Simulation summary

crystal & system & functional & remark & desorption energy of the gaseous product [eV] \\
\hline
amorphous SiO2 with 4.1 F per nm² & etch step (*O)SiF3 + ClF3(g) → *OClF2 + SiF4(g) (ClF3 breaking the last Si-O back bond; once the site has reacted with 2 HF), at the Si that starts bonded to F at 1.56, F at 1.57, F at 1.57 and O at 1.60 Å, whose 1.60 Å bond breaks, 1.45 nm² cell & r²SCAN+rVV10 & not checked against measurements; a better way to the gas may need less; one patch of a glass that a learned potential made; one site of one small amorphous model; the surface is metastable, as it has a lower form & 0.38 \\